Computed values

When Sb_{S} in cubic ZnS is calculated with r2SCAN (remark: this charge state isn't settled), the distance from the Sb atom to its nearest neighbour, Zn (charge +2) is 2.73 Å and the displacement of the Sb atom from the lattice site (charge +2) is 0.01 Å.
We ran r²SCAN+rVV10 on Sb_{Te} in zinc-blende ZnTe (remark: this charge state isn't settled) and found that its distance from the Sb atom to its nearest neighbour, Zn (charge 0) is 2.53 Å and its displacement of the Sb atom from the lattice site (charge 0) is 0.08 Å.